{"compound": "otherwise clean AlN(10-10) surface", "system": "reaction In(CH3)2* + H* → InCH3* + CH4(g) (elimination from an adsorbed fragment; the group's CH3 leaves with the other site's H) at two bonded surface atoms (Al-H and N-In(CH3)2), 1.23 nm² cell", "method": "rev-vdW-DF2//r²SCAN+rVV10", "remark": "not checked against measurements; a higher saddle may lie on the way; other bonds change too; the forward barrier counts from a state in which a bond has already changed; the saddle covers only a later part of the step; the saddle covers only part of the step; the surface rearranged as it relaxed", "reverse barrier from the adsorbed products [eV]": 1.81}
{"compound": "first transition state in the aqueous oxidation of the Si-H bond of SiF3-H by peracetic acid with HF", "system": "3 further explicit waters, etchant at 1 mol/L, its parts already together, multistep oxidation; at this point: Si-O forms and 3 H transfers", "method": "ωB97M-V/SMD//B3LYP-D4", "Si-H Wiberg bond order (bond to the leaving group)": 0.85, "IAO atomic charge at the Si centre [e]": 1.81, "leaving-hydrogen IAO charge [e]": -0.22, "WBI(Si–O, forming)": 0.30}
{"compound": "rearranged form of bare monoclinic ZrO2(001), after adsorbing 2.8 HBr per nm²", "system": "removal of one surface atom as H2O(g), 1.07 nm² cell", "method": "HSE06//r²SCAN+rVV10", "remark": "not checked against measurements; a rebuilt layer, which a real surface needn't reach; an upper bound", "removal energy at the easiest site found, with any ligands taken from the surface [eV]": 1.68}
{"compound": "reaction Al(acac)(CH3)* → Al(CH3)* + acac* on Al/Cu-terminated η2-CuAl(001) (axes b < c < a)", "system": "acac: acetylacetonate", "method": "RPBE//rev-vdW-DF2", "forward barrier E_a,fwd, referenced to the adsorbed reactant [eV]": 1.30}
{"compound": "rutile SnO2", "space_group": "P42/mnm", "system": "Zn on Sn's site next to a vacancy of O, charge +1, spin 1/2, about Cs symmetry, nucleus: Zn with 4 O at 1.93 to 2.07 Å, part of the defect, 2.3 Å from the atom with the most spin", "method": "r²SCAN on HSE06 geometries", "remark": "the isotropic part lacks core polarization", "isotropic part of the zinc-67 hyperfine coupling [MHz]": -5.31, "⁶⁷Zn anisotropic hyperfine constant b (A∥ = a + 2b) [MHz]": 0.21}
{"compound": "gaseous Ta(SiMe3)F4", "system": "name: tetrafluoro(trimethylsilyl)tantalum", "method": "binary-encounter-Bethe (BEB) theory on G0W0 levels//ωB97X-D3(BJ)", "remark": "not checked against measurements", "maximum total electron-impact ionization cross section [Å²]": 21.1, "electron energy at the ionization cross section maximum [eV]": 86}
{"compound": "theta-alumina", "system": "(Ga_Al + H_i) complex, charge 0, spin 1/2, on the Al site with 4 O at a mean 1.77 Å, about C1 symmetry, nucleus: Ga with 4 O at 1.83 to 1.89 Å and 1 H at 1.97 Å, part of the defect, 1.97 Å from the atom with the most spin", "method": "HSE06", "remark": "this charge is never the stable one; the isotropic part lacks core polarization", "⁶⁹Ga A-tensor eigenvalue of least magnitude [MHz]": 5.58, "gallium-69 hyperfine parameter along the principal axis of second-strongest coupling [MHz]": 7.97, "⁶⁹Ga A-tensor eigenvalue of largest magnitude [MHz]": 68.0}
{"compound": "CuCl(110)", "system": "reaction Cu(CO)* + CO(g) → Cu(CO)2* at a top Cu atom (originally bonded to 3 Cl), 1.60 nm² cell", "method": "rev-vdW-DF2//r²SCAN+rVV10", "remark": "not checked against measurements; a state may be metastable; the whole slab distorted, so it may not be the real surface", "ligand-uptake reaction energy [eV]": -0.45}
{"compound": "amorphous In-Ga-Zn-O (In:Ga:Zn = 1:1:2)", "system": "O atom (bonded to 1 Ga and 3 Zn; 2.93 Å from the defect) at an O vacancy holding one H (charge +1; as H on metal; the missing O was bonded to 1 Ga and 3 Zn; nearest metals Zn at 1.8 Å, Zn at 1.8 Å, Zn at 2.2 Å, Ga at 2.7 Å and Zn at 3.3 Å)", "method": "r2SCAN", "remark": "not checked against measurements; a learned potential made the glass; without the cell's charged background, about 0.2 eV higher per unit of positive charge; with the core hole its sign may differ", "initial-state contribution to the O 1s binding energy shift from the average over O atoms in the defect-free film [eV]": 0.55, "change in the atom's initial-state O 1s binding energy on introducing the defect [eV]": 0.01}
{"compound": "HfO2", "space_group": "Pca21", "system": "Al on Hf's site next to a vacancy of O, charge 0, spin 1/2, on the O site with 4 Hf at a mean 2.18 Å, about C1 symmetry", "method": "PBEsol on HSE06 geometries", "remark": "the electron may be partly the host's own", "net unpaired spin on all aluminum atoms combined [electrons]": 0.00, "net unpaired spin on all hafnium atoms combined [electrons]": 0.66, "net unpaired spin on all oxygen atoms combined [electrons]": 0.33}
{"compound": "cubic boron arsenide", "system": "Ta_i diffusion, path: the lowest for long-range travel, charge 0", "method": "r2SCAN", "remark": "a rival form or path lies close; not checked against measurements", "E_m(ΔV/V_0 = -1.5%, hydrostatic strain) [eV]": 3.266, "E_m(ΔV/V_0 = +1.5%, hydrostatic strain) [eV]": 3.057, "activation energy for migration in the most favorable orientation, (001) biaxial strain of -2% [eV]": 3.279, "activation energy for migration in the most favorable orientation, (001) biaxial strain of +2% [eV]": 2.860, "migration energy at -1% strain under uniaxial stress along [110], most favorable orientation [eV]": 3.138, "migration energy at +1% strain under uniaxial stress along [110], most favorable orientation [eV]": 3.050}
{"compound": "a-In-Ga-O (cation ratio In:Ga = 1:2)", "system": "O atom (bonded to 1 In and 3 Ga at 1.85 to 2.46 Å), defect-free, quenched sample 5", "method": "r²SCAN with semicore states", "remark": "such values missed their lab check; a learned potential made the glass; the sign means little, as η is near 1", "C_Q (e²qQ/h) of ¹⁷O [MHz]": -4.19}
{"compound": "lanthanum-doped ZrO2, antipolar orthorhombic phase (Pbca), 6.25% of cation sites doped, 1.56% of oxygen sites vacant as compensation", "system": "clamped to the polar phase's (001) plane at +2% biaxial strain, in its own lowest orientation, one quasi-random Zr30La2O63 cell", "method": "r²SCAN+rVV10", "remark": "not checked against measurements", "relative energy with respect to the ferroelectric Pca2_1 film [meV per formula unit]": -14.6}
{"compound": "an O vacancy with added 2 H near the interface of Al2O3 on GaN(0001)", "system": "0.8 Å into the amorphous Al2O3 from interface 1, the Ga face, (0001), of GaN against Al2O3", "method": "HSE06", "remark": "one site in one model; a lower structure may be missing; not checked against measurements", "passivation reaction energy relative to H2 molecules, with the Fermi level at GaN midgap (negative if exothermic) [eV]": -0.56}
{"compound": "bcc W Σ5 (210)[001] symmetrical tilt grain boundary with Cl impurity", "system": "one solute atom per 0.90 nm²", "method": "PBEsol", "remark": "only its sign in r2SCAN was checked against measurements; the fracture surfaces are metastable", "Rice-Wang change in work of separation per solute atom, solute left in its as-cleaved position (negative if embrittling) [eV]": -3.93}
{"compound": "tetragonal germanium dioxide", "system": "La_Ge center, with chemical potentials relative to the elements of 0 eV for La and 0 eV for Ge", "method": "r²SCAN with HSE06 band edges", "remark": "not converged with the cell's size; not checked against measurements", "formation energy at the VBM for charge state 0 [eV]": 1.67, "formation energy at the VBM for charge state -1 [eV]": 2.84, "midgap formation energy [eV]": 0.97}
{"compound": "O/H-Ge(110) (one H atop every surface Ge, 4.4 O per nm²)", "system": "1.36 nm² cell", "method": "r²SCAN+rVV10", "average Bader charge on added O atoms bonded to 1 Ge and 1 H [e]": -1.25, "average O–Ge bond distance of added O atoms bonded to 1 Ge and 1 H [angstrom]": 1.805, "mean d(O–H) for added O coordinated to 1 Ge and 1 H [angstrom]": 0.989}
{"compound": "ScCp3 adsorbed on Al/Sc-terminated Al3Sc(111) precovered with 10.3 Sc per nm²", "system": "2.03 nm² cell", "method": "rev-vdW-DF2", "remark": "this method missed its lab check on clean surfaces; an adsorbed state may be short-lived; it may split as it lands; it binds differently on the clean surface", "shift in adsorption energy vs. the clean surface (positive if weaker) [eV]": -2.58}
{"compound": "added oxygen atom in amorphous Mo36Si18N46", "system": "in one cell, at the highest saddle of the easiest endless path, with nearby atoms Si 1.61, Mo 1.89, N 2.22 Å away", "method": "r2SCAN", "remark": "a learned potential made the glass", "ω_im of O in the fixed host, lowest of three modes [cm^-1]": 111, "rigid-host ν_vib(O) for the middle of the three modes [cm^-1]": 486, "highest of the three normal-mode frequencies of oxygen in a rigid host [cm^-1]": 907}
{"compound": "4H-SiC", "space_group": "P63mc", "system": "C on Si's site next to F on C's site, on the hexagonal site of Si and the quasi-cubic site of C, and after taking an electron on the hexagonal site of C and the hexagonal site of Si, net spin 1 μB at charge -2 and 0 μB at charge -3, in a metastable form at charge -3", "method": "r2SCAN", "remark": "one charge is never the lowest (negative U); one charge would lose its carrier to a band", "total mass-weighted distortion ΔQ (-2/-3) [amu^½ Å]": 1.39, "peak atomic displacement for the -2/-3 charge-state pair [angstrom]": 0.25}
{"compound": "Ru2Al3", "space_group": "#139", "system": "vacancy-assisted Rh migration, on Ru's site, paired with a vacancy of Ru, rich limits set by the pure elements or spontaneous vacancies, ignoring other compounds", "method": "r2SCAN", "remark": "this method missed its lab check; an upper bound; diffusion in real samples may be far faster", "Q with thermal equilibrium vacancies (Ru-rich limit) [eV]": 5.80, "Q with thermal equilibrium vacancies (Al-rich limit) [eV]": 3.89}
{"compound": "In-La co-doped wurtzite AlN with 8.33% In and 8.33% La on the cation sites", "system": "stress-free, one quasi-random Al40In4La4N48 cell, uniform polarization reversal through the layered hexagonal structure", "method": "PBEsol", "remark": "the same calculation in r2SCAN+rVV10 missed its lab check; real films switch at far lower fields", "forward-switching intrinsic E_c, from the steepest gradient of the energy–polarization path [MV/cm]": 29.9, "backward intrinsic coercive field (maximum-slope estimate from the switching path) [MV/cm]": 29.2}
{"compound": "carbon", "space_group": "#227", "system": "W_C center, charge -1, spin 1/2, about D2d symmetry, nucleus: W with 12 C at 1.86 to 2.60 Å, part of the defect and with the most spin", "method": "DD-PBE0 on HSE06 geometries", "remark": "transition-metal guests' couplings missed their lab check; much of the isotropic part may be the PAW potential's error; the PAW potential made test molecules' isotropic parts too large; the orbital term is left out, and may be large; the isotropic part lacks core polarization", "¹⁸³W isotropic hyperfine coupling constant [MHz]": -85.6}
{"compound": "a-In-Ga-O (cation ratio In:Ga = 3:1)", "system": "O atom (neighbours Ga at 1.88 Å (which has 4 O), Ga at 2.15 Å (6 O), In at 2.18 Å (6 O), In at 2.38 Å (6 O)), defect-free, quenched sample 5, 1 eV broadening, energy scale calibrated to ZnO's measured peak", "method": "LAK with a full core hole on r²SCAN geometries", "remark": "not checked against measurements; a learned potential made the glass", "O K-edge absorption intensity at the top of peak 1 of 3 (as a cross section) [Mb]": 1.11, "X-ray absorption cross-section σ at the 2nd of 3 O K-edge peaks [Mb]": 0.80, "O K-edge absorption cross section at the 3rd of 3 peaks [Mb]": 0.62}
{"compound": "InGaZnO4 (amorphous, quench rate = 3 K/ps)", "system": "O atom (bonded to 2 In and 1 Ga; to 3 In and 1 Ga without the defect; 1.65 Å from the defect) at interstitial H (charge -1; as a hydroxyl; nearest metals Ga at 2.4 Å, Zn at 2.4 Å, In at 2.5 Å, In at 2.8 Å and Ga at 3.3 Å)", "method": "HSE06 on r²SCAN geometries", "remark": "such values missed their lab check; a learned potential made the glass; it may ionize in a larger cell; metals trap two of the electrons, and in HSE06 such forms are almost never as stable as charge +1; includes a lasting rearrangement of the glass", "C_Q (e²qQ/h) of ¹⁷O [MHz]": 4.83}
{"compound": "Mn at the (21-31) twin boundary in hcp Ru", "system": "substituting for Ru, 3.21 solute atoms per nm²", "method": "PBEsol", "μ(Mn solute) [μB]": 2.10}
{"compound": "clean Si(001)-2×1", "system": "band of the antisymmetric Si-C stretch of C bonded to four Si (mixed with the bend of SiH bonded to C and two Si; skeletal bend at C bonded to four Si; one mode per cell) at the reacting site after the step SiH2Cl2(g) → SiHCl2* + H* (at the two atoms of one dimer (bare Si and bare C)), 2.4 nm² cell", "method": "rev-vdW-DF2", "remark": "not checked against measurements; the product may have lower forms; less sure, as it couples to atoms that were held", "IR band intensity per simulation cell (electric field along the surface normal) [km/mol]": 0.0}
{"compound": "β-Si3N4(0001) with 6.0 F and 6.0 NH per nm²", "system": "recoil ejection of SiF from the surface, kick 50° from the outward normal at a random open azimuth to the group SiF as a whole, which has 3 Si-N bonds to the surface and whose Si lies 1.28 Å below the highest atom, 1.50 nm² cell at 0 K", "method": "PBEsol on r²SCAN geometries", "remark": "not checked against measurements", "E_removal (neutral SiF to infinite separation, unrelaxed) [eV]": 13.35}
{"compound": "the reaction Co(acac)3* → Co(acac)2* + acac* on Co/Si-terminated CoSi2(110)", "system": "acac: acetylacetonate", "method": "RPBE//rev-vdW-DF2", "remark": "this method puts whole depositions too far uphill", "reaction energy E_rxn, non-interacting separate adsorbates [eV]": -1.95}
{"compound": "sinoite (disilicon dinitride oxide)", "system": "Co_Si center, charge +1, spin 3, about C1 symmetry, nucleus: Si with 1 O at 1.61 Å and 3 N at 1.71 to 1.75 Å, 3.09 Å from the atom with the most spin", "method": "PBEsol on HSE06 geometries", "remark": "not a gapped ground state in this method; the isotropic part lacks core polarization", "isotropic part of the ²⁹Si hyperfine tensor [MHz]": 0.76, "²⁹Si anisotropic hyperfine parameter b (with A∥ = a + 2b) [MHz]": -0.41}
{"compound": "Sb in place of one Ni atom in the top plane of the ferromagnetic Ni(111) surface", "method": "RPBE on rescaled rev-vdW-DF2 geometries", "remark": "the same calculation in rev-vdW-DF2 missed its lab check on pure metals", "incorporation energy of Sb in place of Ni (Sb supplied by gaseous SbH3 minus 3/2 H2, removed atom added to the ferromagnetic Ni crystal) [eV]": -2.60, "E_seg (vs. equivalent site 4.0 Å deep, negative when this site is preferred) [eV]": -1.62}
{"compound": "amorphous In-Ga-Zn-O (In:Ga:Zn = 1:1:4)", "system": "Zn atom (bonded to 4 O; 3.23 Å from the defect) at interstitial H (charge -1; as a hydroxyl; nearest metals Ga at 2.4 Å, Ga at 2.6 Å, Ga at 2.6 Å, Zn at 2.7 Å and Zn at 2.8 Å)", "method": "HSE06 on r²SCAN geometries", "remark": "such values missed their lab check; a learned potential made the glass; it may ionize in a larger cell; metals trap two of the electrons, and in HSE06 such forms are almost never as stable as charge +1; includes a lasting rearrangement of the glass", "C_Q(⁶⁷Zn) [MHz]": -8.8}